DFT results

With r2SCAN, we obtain for monoclinic RbKLiAs (P21/m, No. 11) a calculated band gap Eg of 1.18 eV.